r2SCAN predicts that LiNpO2(PO4) in P-1 has a magnetic moment of 0.11 μB/atom. r2SCAN predicts that rhombohedral NaPb2PuO6 in R3, No. 146 has a magnetic moment of 0.10 μB/atom. r²SCAN+rVV10 gives monoclinic RbK2Cu2Cl6 in C2/m, No. 12 a magnetic moment of 0.09 μB/atom. r2SCAN gives rhombohedral Y16Mg3Pd4Al in R3m, No. 160 a magnetic moment of 0.00 μB/atom. r²SCAN+U gives cubic Fr2KCeF6 in Fm-3m, No. 225 a magnetic moment of 0.10 μB/atom. r²SCAN+rVV10 predicts that monoclinic C4H9CuNO3 in P2_1/c, No. 14 has a magnetic moment of 0.00 μB/atom. r2SCAN gives orthorhombic CoPt2Cu in Pmmm, No. 47 a magnetic moment of 0.68 μB/atom. r²SCAN+U+rVV10 gives monoclinic Cs3Ni2Cl8 in C2, No. 5 a magnetic moment of 0.00 μB/atom. r2SCAN gives tetragonal CrThN2 in P4/mmm, No. 123 a magnetic moment of 0.00 μB/atom. r2SCAN predicts that orthorhombic CrCoB in Fmmm, No. 69 has a magnetic moment of 0.34 μB/atom. r2SCAN predicts that trigonal KBaZnF6 in P312, No. 149 has a magnetic moment of 0.11 μB/atom. r2SCAN gives tetragonal LiNpAsO in P4/nmm, No. 129 a magnetic moment of 0.75 μB/atom. r2SCAN predicts that cubic Pd7Au in Fm-3m, No. 225 has a magnetic moment of 0.28 μB/atom. r²SCAN+U gives orthorhombic SrMnO2Cl in Cmcm, No. 63 a magnetic moment of 0.00 μB/atom. r²SCAN+U gives AgPuO(PO4) in C2/c a magnetic moment of 0.50 μB/atom. r2SCAN predicts that cubic Co5Se8 in F-43m, No. 216 has a magnetic moment of 0.10 μB/atom. r²SCAN+rVV10 gives orthorhombic EuAl2Se2S2 in Cccm, No. 66 a magnetic moment of 1.00 μB/atom. r²SCAN+U gives Mn2CrO4 in P-1 a magnetic moment of 0.00 μB/atom. Experiment gives Mn2CrO4 (spinel) a saturation moment per atom of 0.154 μB. r²SCAN+U+rVV10 gives KW2O2Br6 in Immm a magnetic moment of 0.00 μB/atom. r²SCAN+U gives rhombohedral Ba2InMoO6 in R-3m, No. 166 a magnetic moment of 0.10 μB/atom. r²SCAN+rVV10 gives monoclinic K2CrNpTe4 in P2/m, No. 10 a magnetic moment of 0.88 μB/atom. r²SCAN+U gives triclinic AgCr2O6 in P-1, No. 2 a magnetic moment of 0.11 μB/atom. r2SCAN predicts that Y8FeIn3 in P63mc has a magnetic moment of 0.06 μB/atom. r²SCAN+U predicts that CsSrPuCl6 in P-31c has a magnetic moment of 0.56 μB/atom. r2SCAN gives monoclinic Hf4Cu2In5 in P2/m, No. 10 a magnetic moment of 0.07 μB/atom. r2SCAN predicts that orthorhombic FeCo14Zn in Amm2, No. 38 has a magnetic moment of 1.73 μB/atom. r2SCAN predicts that Ta6Cr5Ru in Immm has a magnetic moment of 0.26 μB/atom. r2SCAN gives tetragonal CoRhIr2 in I-4m2, No. 119 a magnetic moment of 0.00 μB/atom. r²SCAN+rVV10 predicts that triclinic Fr3Am2Cl8 in P-1, No. 2 has a magnetic moment of 1.00 μB/atom. r²SCAN+U predicts that orthorhombic Ni5HfO4(BO3)2 in Pnma, No. 62 has a magnetic moment of 0.00 μB/atom. r2SCAN gives hexagonal Zr4AgC3 in P6_3/mmc, No. 194 a magnetic moment of 0.09 μB/atom. r²SCAN+rVV10 predicts that triclinic C10H8CoN6O4S2 in P-1, No. 2 has a magnetic moment of 0.00 μB/atom.